Simulation summary

Compound, Symmetry, Case, Theory, Remark, Result
Ga₂MnO₄, "I-4, No. 82", -, DFT-r2SCAN, -, unit cell dimension a 4.730 angstrom; c 8.441 angstrom
WGaInO₆, "P-42₁m, No. 113", "(100)-oriented surface, 7.0 Å film", DFT-HSE06, "doubtful: the cells may differ in a second way, such as a distortion that only some of them made, so their differences needn't come from the stated change", electron affinity (EA) 4.7 eV
SnZrS₄, "C2/c, No. 15", "ultrathin sheet, 1 layer", PET-OMat-S+D3(BJ) (machine-learned potential), -, cleavage energy Ecl 0.4 J/m²
MoV₁₀, "C2/m, No. 12", "(100)-oriented surface, 15.9 Å film", DFT-PBEsol, -, work function Φ 3.7 eV
NaLiNiO2, P3m1, -, PBEsol+DMFT, -, largest persistent d-electron local moment in the paramagnet 1.886 μ_B; largest instantaneous d-shell moment m_inst 1.918 μ_B
SbSe₂, "C2/m, No. 12", "ultrathin sheet, 1 layer", DFT (LDA), -, electron affinity (EA) 4.3 eV
Rh₆VTi₅, "Immm, No. 71", -, DFT-HSE06, doubtful: it includes the strain energy of another functional's geometry, formation energy from the elements -0.9 eV per atom
SnPb₄S₄Se, "C2/m, No. 12", "neutral sulfur vacancy (VS) (next to 6 Pb), 30-atom cell", DFT-HSE06, -, theoretical largest gap near EF 0.684 eV; theoretical HOMO-LUMO energy gap ΔEHL 0.684 eV
L10 CuAu, "P4/mmm, No. 123", "substitutional antimony on the gold site (SbAu), 1 in 16", DFT-PBEsol, -, electronic density of states near the Fermi level (within about 0.4 eV) 0.297 states/eV per atom
stannite Cu2ZnGeSe4, I-42m, "Cr substituting for Ge, 1 in 4", DFT-r2SCAN, -, net magnetic moment of the simulation cell (spin only) 2 μ_B; largest on-site spin moment 2.761 μ_B
NbS2Br2, C2/m, "sheet, 2 layers", MVS, -, electron affinity (EA) 4.1 eV
O3-NaTiS2, R-3m, "(11-20) surface, 10.4 Å film", HISS, -, theoretical energy band gap 0.0 eV
MgCd2Sc6In3, C2/m, -, DFT (LDA), doubtful: it includes the strain energy of another functional's geometry, ΔE_mix vs. P4/mmm MgSc₂In and P4/mmm CdSc₂In 0.551 meV atom⁻¹
Sc₂Y₃, "C2/c, No. 15", "(001)-oriented surface, 8.3 Å film", N12, doubtful: it includes the strain energy of another functional's geometry, surface energy σ 1.4 J/m²
MgNbZn2, P4/mmm, "(110) surface, 8.3 Å film", r2SCAN+rVV10, doubtful, electronic density of states near the Fermi level (within about 0.2 eV) 0.506 states/eV per atom
Cd₄MgS₃Se₂, "R3m, No. 160", -, PET-MAD-S 1.6 (machine-learned potential), -, Voigt–Reuss–Hill shear modulus 16.39 GPa; Young's modulus (Voigt–Reuss–Hill average) 44.71 GPa; elastic tensor component C11 80.91 GPa; elastic tensor component C12 43.14 GPa; elastic tensor component C13 38.69 GPa; elastic tensor component C33 89.81 GPa
Bi₂SrLi₄, "R-3m, No. 166", "(10-10)-oriented surface, 6.9 Å film", rev-vdW-DF2, doubtful: the gap is so narrow that the bands may be crossed or inverted, theoretical direct band gap 0.026 eV
NbTa₂TiC₄, "P4mm, No. 99", "(110)-oriented surface, 6.6 Å film", BEEF-vdW, doubtful: it includes the strain energy of another functional's geometry, surface energy σ 1.6 J/m²
AuRbSe, "Cmcm, No. 63", -, DFT (LDA), -, theoretical energy band gap 1.5 eV
Nb2FeB2, P4/mbm, "neutral Fe-on-Nb antisite, 30-atom cell, from the pure elements", DFT-HSE06, doubtful: it includes the strain energy of another functional's geometry, defect formation enthalpy ΔHf 2.2 eV
CuAgLa, -, "(110) slab, about 8 Å thick (on the ordered crystal's own axes), with Y for the outermost La", DFT-r2SCAN, -, work function Φ 2.7 eV
Cu₆Pt₅Ni₃Co₂, "P1, No. 1", -, DFT-r2SCAN, -, mean atomic volume 13 Å3/atom
Nb₃ZrCN₃, "P3m1, No. 156", -, PET-OMat-S (machine-learned potential), -, formation energy from the elements -1.1 eV per atom
HgNaSe, "C2/m, No. 12", "(010)-oriented surface, 5.4 Å film", DFT-PBEsol, -, ionization potential 4.7 eV